Calculated properties

formula  space group  system  method  remark  result
trigonal ordered In0.5Ga1.5NAs  P3m1  (11-20) face, 5.4 Å film  HSE03  -  theoretical smallest direct gap 1.330 eV
orthorhombic InSn  Pmmn  (001) face, 13.4 Å film  r2SCAN  -  density of states within about 0.2 eV of the Fermi level 0.394 states/eV per atom
CaAu2In2  -  (100) slab, about 9 Å thick (on the ordered crystal's own axes), with Si for the outermost In  HSE06  -  theoretical band gap 0.00 eV
orthorhombic RuAl6  Cmcm  iron substituting for ruthenium, 1 in 4  r2SCAN  -  substitution energy 1.56 eV
tetragonal YScTe  P4/nmm  (100) face, 12.6 Å film  BLYP  -  density of states within about 0.2 eV of the Fermi level 1.005 states/eV per atom
Heusler HfNi2Al  Fm-3m  neutral aluminum vacancy defect, 32-atom cell, from the pure elements  PBEsol  -  formation energy 3.33 eV
monoclinic ZnInGeAs3  Cm  copper substituting for zinc, 1 in 6  optPBE-vdW  doubtful: it includes the strain energy of another functional's geometry  substitution energy 0.80 eV
rhombohedral Ti2Ta2Ru3Cu  R3m  (11-20) face, 6.6 Å film  r2SCAN+D3(BJ)-ATM  -  density of states within about 0.2 eV of the Fermi level 0.805 states/eV per atom
orthorhombic ordered LaPdSi0.5Ge1.5  Amm2  -  r2SCAN  -  density 7.351 g/cm³; mean distance to the nearest neighbour 2.676 Å; lattice constant a 4.348 Å; lattice constant b 4.411 Å; lattice constant c 17.35 Å; mean distance from Ge to its 3 nearest neighbours 2.522 Å
monoclinic CoFCl  P2_1/m  atomically thin sheet, 1 layer  r2SCAN+rVV10  doubtful  mean electron effective mass 7.05 m_e
tetragonal SrAg2GaSn  I4mm  neutral strontium vacancy defect, 25-atom cell  HSE06  -  density of states within about 0.4 eV of the Fermi level 0.394 states/eV per atom
LaPt3Al2  Cmcm  (110) surface, 6.3 Å film  rev-vdW-DF2  -  work function 3.92 eV
orthorhombic Cu2HgSiSe2Te2  Fmm2  indium substituting for mercury, 1 in 4  PBEsol  -  substitution energy 0.06 eV
orthorhombic La6Ag5Al  Cmmm  -  r2SCAN  -  density of states within about 0.4 eV of the Fermi level 0.939 states/eV per atom
trigonal MgCd2Se3  P-3m1  (10-10) face, 3.4 Å film  HSEsol  -  electron affinity 4.28 eV
monoclinic CdBe2Se3  Cc  -  MS2  doubtful: it includes the strain energy of another functional's geometry  formation energy -0.76 eV/atom